Computed values

[PBE0-D3(BJ)/SMD//B3LYP-D4] the aqueous cleavage of the Si-O bond of Si(OSiH3)F2-OSiH3 (a cluster model of SiO2) by H3PO4, 3 further explicit waters, etchant at 1 mol/L, associative path (remark: this method missed its lab check; in ωB97M-V/SMD it lies below a neighboring minimum, so is no barrier from that side): ΔG‡(TS1) vs. separated reactants (Si–O formation, 25 °C) = 29.1 kJ/mol, G(TS2, 2 H transfers) − G(separated reactants) at 25 °C = 50.4 kJ/mol
[ωB97M-V/SMD//B3LYP-D4] oxidation of the Ge–Si bond in the SiGe cluster model GeF₃-SiH₃ by HO₂⁻ in water, stepwise oxidation mechanism, 3 additional explicit waters, etchant concentration 1 mol/L (remark: this method missed its lab check; no saddle was found, so a constrained structure stands in for it; in ωB97M-V/SMD it lies below a neighboring minimum, so is no barrier from that side): Gibbs energy of the first transition state relative to the separated reactants (Si-O forms and Ge-Si breaks, 25 °C) = 6.8 kJ/mol
[r²SCAN-D4/SMD//B3LYP-D4] the aqueous cleavage of the Si-O bond of Si(OH)2-O in the ring Si(OH)2O(SiH2O)3 (a cluster model of SiO2) by acid hydrolysis with H3O⁺, 3 further explicit waters, etchant at 1 mol/L, associative path (remark: this method missed its lab check; in ωB97M-V/SMD it lies below a neighboring minimum, so is no barrier from that side; probably too high, as the hydronium must stay beside the bond): ΔG‡(TS1) vs. separated reactants (Si–O formation, 25 °C) = 80.6 kJ/mol, Gibbs free energy change from the isolated reactants to the second transition state (hydrogen transfer) at 25 °C = 83.4 kJ/mol
[ωB97M-V/SMD//B3LYP-D4] water-induced splitting of the Si–N linkage of Si(OH)₃-NHSiF₃ (a molecular model of silicon nitride) in aqueous media, pure water, 3 explicit water molecules added, via the associative pathway (remark: this method missed its lab check; in ωB97M-V/SMD it lies below a neighboring minimum, so is no barrier from that side): ΔG_TS1 vs. isolated reactants (Si–O bond making plus 2 H transfers, T = 25 °C) = 81.2 kJ/mol